DFT results

[PBE0-D3(BJ)] gas-phase reaction WCp2H2 + H2O → WCp2H(OH) + H2: absolute value of the TS imaginary frequency = 705 cm⁻¹, breaking O-H bond length in the transition state = 1.479 Å, breaking W-H bond length in the transition state = 1.879 Å, transition-state H-H bond length (bond being formed) = 0.898 Å, W-O distance of the forming bond at the TS = 2.108 Å
[ωB97X-D3(BJ)] intermediate species in the vapor-phase ligand exchange of ZrCl4 with BH3 producing ZrHCl3 and BH2Cl, singlet, with both the old and the new bonds: B-Cl bond distance (bond that forms during the reaction) = 1.93 Å, B-Cl Mayer bond order (bond formed by the reaction) = 0.81
[ωB97M-V//r2SCAN+rVV10] 1,3-dimethylimidazol-2-ylidene adsorbed on hydroxylated α-Al2O3(0001), with 15.3 bridging OH per nm², coverage 0.73 per nm², intact (remark: not checked against measurements): E_ads (negative for stable adsorption) = -0.86 eV
[rev-vdW-DF2] adlayer of TiCp on Si-terminated C54-TiSi2(111), 1.36 nm² cell (remark: not checked against measurements; lies above a mixture of thinner and denser layers in rev-vdW-DF2): average formation energy per adsorbed species at 3.7 per square nanometre, referred to solid titanium and the gases CH4 and H2 = 3.80 eV
[HSE06 on r2SCAN geometries] amorphous ternary oxide containing indium and gallium in a mole ratio of 3 to 1, In atom (bonded to 6 O; 3.84 Å from the defect) at interstitial H (charge +1; as a hydroxyl; nearest metals Ga at 2.4 Å, In at 2.5 Å, Ga at 2.5 Å, In at 2.6 Å and In at 3.3 Å) (remark: such values missed their lab check, which had only other elements; a learned potential made the glass): nuclear quadrupole interaction constant C_Q(¹¹⁵In) = 88 MHz
[PBE0-D3(BJ)/SMD//B3LYP-D4 with no outer waters] aqueous conversion of [Ru(C10H12N2O8)(H2O)]⁻ (octahedral, doublet, ligand bound by 2 amine N and 3 carboxyl O) to [Ru(C10H12N2O8)]⁻ (octahedral, doublet, ligand bound by 2 amine N and 4 carboxyl O), balanced by liquid water; ligand, in any protonation state: ethylenediaminetetraacetate (remark: not checked against measurements): Gibbs energy change under standard-state conditions at 25 °C = -14.4 kJ/mol
[ωB97M-V//r2SCAN+rVV10] MoO2Cl2 adsorbed on bare monoclinic ZrO2(-111), coverage 0.75 per nm², reacted: split into MoO2Cl (on O and Zr) and Cl (on Zr), 1 Mo-Cl bond opened (remark: not checked against measurements; other products may be lower): reactive adsorption energy relative to the gas-phase molecule (negative = exothermic) = -3.21 eV
[HSE06-D3(BJ)//r2SCAN+rVV10 with a ωB97M-V cluster correction] Cl-passivated Si(001)-(2×1) with rebonded SB step edges, reaction Si2H6(g) + Cl* → SiH3* + SiH3Cl(g) (exchange with a surface group; the two bonds swap partners) at a surface Si atom that is rebonded to a step, 4.73 nm² cell (remark: not checked against measurements): E_ads of the unreacted molecule (negative = bound) = -0.38 eV
[rev-vdW-DF2//r2SCAN+rVV10] amorphous SiO2 with 4.1 OH/nm², bis(cyclopentadienyl)ruthenium adsorbed on a full inhibitor layer of acetic acid (bound by AcOH + OH* → C2H3O2* + H2O; 3.4 per nm²), less one molecule per cell,, 1.45 nm² cell (remark: not checked against measurements; one patch of a glass that a learned potential made; the slab has a lower form): adsorption energy for molecular (undissociated) adsorption, negative if favourable = -0.55 eV
[r2SCAN-D4//ωB97X-D3(BJ)] F atom loss from gaseous BH2F to form BH2 (remark: not checked against measurements): dissociation energy at 0 K = 7.11 eV
[optB88-vdW//rev-vdW-DF2] reaction Mo(Cp)* → Mo(cyclo[CCHCHCHCH])* + H* on Mo(321) (remark: the same calculation in rev-vdW-DF2 missed its lab check): reaction barrier measured from the adsorbed reactant = 0.51 eV
[rev-vdW-DF2] CH4/W(110): adsorption-induced change in zero-point energy = 0.01 eV, net charge of the adsorbed species by Bader analysis = -0.03 e, adsorption-induced work function change at a coverage of one adsorbate per 1.14 nm² = -0.09 eV, highest harmonic vibrational frequency of the adsorbate = 3054 cm⁻¹